First-principles data

crystal & functional & remark & binding energy (positive if they attract) (between neutral defects) [eV] \\
\hline
H-adatom-decorated Cr_W in isolated 1L 2H-WS2 & hybrid DFT (HSE06) & not checked against measurements & 1.36 \\